Calculations on Ti8SbSi15O47F [No. 1] with r2SCANh yield a volume of 11.9 Å³/atom.

With r2SCAN+rVV10, we obtain for Sr3La4O3 [I4/mmm] a volume of 24.7 Å³/atom.

With DFT-r2SCAN, we obtain for TaGe [No. 129] a volume of 16.7 Å³/atom.

With DFT-r2SCAN, we obtain for Hf11Au6N6 [No. 63] a volume of 15.2 Å³/atom.

Calculations on Li7Ag2As3 [No. 9] with r2SCAN+rVV10 yield a volume of 14.9 Å³/atom.

Calculations on NaLiLa7Co4Zn4B4 [I4mm] with r2SCAN+rVV10 yield a volume of 20.8 Å³/atom.

Calculations on SnH6C2P2O6 [No. 173] with optB86b-vdW yield a volume of 12.4 Å³/atom.

With DFT-r2SCAN, we obtain for TlSi18As6 [No. 162] a volume of 23.5 Å³/atom.